First-principles data

Measurements on the (111) surface of W (Im-3m) find a work function of 4.45 eV (bcc, single crystal, (111) face, contact potential difference).
Q: What does PBE give for the body-centered cubic W(111) surface (15.6 Å film)?
A: The work function is 4.20 eV.